Computed values

According to LAK on r2SCAN geometries, a Zn atom (neighbours O at 1.81, 1.83 and 2.15 Å; nearest metal Ga at 3.22 Å; 4.5 Å from the defect) at an O vacancy (charge +1; the missing O was bonded to 3 In and 1 Ga; nearest metals In at 2.3 Å, Ga at 2.3 Å, In at 2.4 Å, In at 2.5 Å and In at 3.6 Å) in low-density a-InGaZnO4 (ρ = 4.75 g/cm³) (remark: not checked against measurements; a learned potential made the glass; the isotropic part lacks core polarization; this form is never the stable one in HSE06) has a ⁶⁷Zn Fermi contact coupling constant of -8.2 MHz, a principal ⁶⁷Zn HFCC (smallest in magnitude) of -7.6 MHz, a ⁶⁷Zn HFC tensor principal value of intermediate magnitude of -8.3 MHz and a largest-magnitude ⁶⁷Zn A-tensor principal component of -8.9 MHz.
At the HSE06 on r2SCAN geometries level, a Zn atom (neighbours O at 1.94, 1.98 and 2.02 Å; H at 1.68 Å; nearest metal Zn at 2.97 Å; 1.68 Å from the defect) at interstitial H (charge 0; as H on metal; nearest metals Zn at 1.7 Å, Zn at 1.7 Å, In at 2.8 Å, Zn at 3.0 Å and In at 3.0 Å) in amorphous In-Zn-O with In:Zn = 1:5 (remark: a learned potential made the glass; the structure isn't a minimum in HSE06; the isotropic part lacks core polarization; this form is never the stable one in HSE06) shows a ⁶⁷Zn Fermi contact coupling constant of -8.9 MHz, a principal ⁶⁷Zn HFCC (smallest in magnitude) of 2.1 MHz, a ⁶⁷Zn HFC tensor principal value of intermediate magnitude of -13.4 MHz and a largest-magnitude ⁶⁷Zn A-tensor principal component of -15.4 MHz.
According to LAK on r2SCAN geometries, a Zn atom (neighbours O at 1.94, 1.94, 1.99 and 2.27 Å; H at 1.70 Å; nearest metal In at 3.02 Å; 1.7 Å from the defect) at interstitial H (charge 0; as H on metal; nearest metals Zn at 1.7 Å, Zn at 2.8 Å, Ga at 2.9 Å, In at 3.2 Å and In at 3.3 Å) in amorphous In-Ga-Zn oxide (In:Ga:Zn = 2:1:2) (remark: a learned potential made the glass; the structure isn't a minimum in HSE06; the isotropic part lacks core polarization; this form is never the stable one in HSE06) has a ⁶⁷Zn Fermi contact coupling constant of -11.8 MHz, a principal ⁶⁷Zn HFCC (smallest in magnitude) of 13.4 MHz, a ⁶⁷Zn HFC tensor principal value of intermediate magnitude of -18.7 MHz and a largest-magnitude ⁶⁷Zn A-tensor principal component of -30.2 MHz.
According to LAK on r2SCAN geometries, a Zn atom (neighbours O at 1.89, 1.99 and 2.01 Å; nearest metal Ga at 2.91 Å; 1.77 Å from the defect) at an O vacancy (charge +1; the missing O was bonded to 2 Ga and 1 Zn; nearest metals Zn at 1.8 Å, Ga at 1.9 Å, Ga at 2.3 Å, Ga at 2.9 Å and Ga at 3.6 Å) in amorphous In-Ga-Zn oxide (In:Ga:Zn = 1:2:1) (remark: not checked against measurements; a learned potential made the glass; the isotropic part lacks core polarization; this form is never the stable one in HSE06) has a ⁶⁷Zn Fermi contact coupling constant of 105 MHz, a principal ⁶⁷Zn HFCC (smallest in magnitude) of 94.0 MHz, a ⁶⁷Zn HFC tensor principal value of intermediate magnitude of 99.0 MHz and a largest-magnitude ⁶⁷Zn A-tensor principal component of 123 MHz.